Computed values

Q: What does r²SCAN give for dhcp gold?
A: The theoretical Eg^SOC is 0.00 eV.
In experiments on Au (Fm-3m), the band gap is 0 eV (a metal, no gap).

Q: What does r²SCAN give for Zr6WRh5 (Immm, No. 71)?
A: The theoretical Eg^SOC is 0.00 eV.

Q: What does HSE06 give for Sn2Ge4Te7 (R-3m, No. 166)?
A: The theoretical Eg^SOC is 0.00 eV.

Task: estimate the r²SCAN result for Sc4Pt2Cu3 (P-3m1).
Answer: theoretical Eg^SOC 0.00 eV

Task: estimate the r²SCAN result for Ta3WMo (C2/m, No. 12).
Answer: theoretical Eg^SOC 0.00 eV

Task: estimate the HSE06 result for La7Y5Nb4O28 (Pm, No. 6).
Answer: theoretical Eg^SOC 4.46 eV

Q: What does r2SCAN+rVV10 give for Cm2BrCl5 (Pm, No. 6)?
A: The theoretical Eg^SOC is 3.38 eV.

Task: estimate the r²SCAN result for Hf2Mn (Fd-3m, No. 227).
Answer: theoretical Eg^SOC 0.00 eV

Q: What does HSE06 give for BaSr2Al2Sb4 (C2/m, No. 12)?
A: The theoretical Eg^SOC is 0.00 eV.

Q: What does r²SCAN give for Ta2NiRh (I4/mmm, No. 139)?
A: The theoretical Eg^SOC is 0.00 eV.

Q: What does r²SCAN give for Hf2TiPd2Cu2As4 (Pm)?
A: The theoretical Eg^SOC is 0.00 eV.

Q: What does r2SCAN+rVV10 give for BaGaBi2 (P4/mmm, No. 123)?
A: The theoretical Eg^SOC is 0.00 eV.

Q: What does HSE06 give for AgSb2As (P4mm, No. 99)?
A: The theoretical Eg^SOC is 0.00 eV.

Q: What does r²SCAN give for Y2Pt5Au (Pbam)?
A: The theoretical Eg^SOC is 0.00 eV.

Q: What does r²SCAN give for Sr3Sn13 (Amm2, No. 38)?
A: The theoretical Eg^SOC is 0.00 eV.

Task: estimate the r²SCAN result for Sc3Au4Al2 (C2/m, No. 12).
Answer: theoretical Eg^SOC 0.00 eV

Q: What does r2SCAN+rVV10 give for Ba2Au2BiSb (P-6m2, No. 187)?
A: The theoretical Eg^SOC is 0.00 eV.

Task: estimate the r²SCAN result for Ba3Sb2O7 (I4/mmm, No. 139).
Answer: theoretical Eg^SOC 0.00 eV

Q: What does r2SCAN+rVV10 give for LaSn2Bi3 (Pmc2_1, No. 26)?
A: The theoretical Eg^SOC is 0.00 eV.

Task: estimate the r²SCAN result for La2PtN2 (I4/mmm, No. 139).
Answer: theoretical Eg^SOC 0.00 eV

Task: estimate the r²SCAN result for Li3Cu2W4O16 (P1).
Answer: theoretical Eg^SOC 0.27 eV

Task: estimate the r²SCAN result for Ni2SnS3 (P-3m1, No. 164).
Answer: theoretical Eg^SOC 0.00 eV

Task: estimate the HSE06 result for Sc2SnO2 (I4/mmm, No. 139).
Answer: theoretical Eg^SOC 0.00 eV

Task: estimate the r²SCAN result for Sc5RuAu4 (P4/mmm, No. 123).
Answer: theoretical Eg^SOC 0.00 eV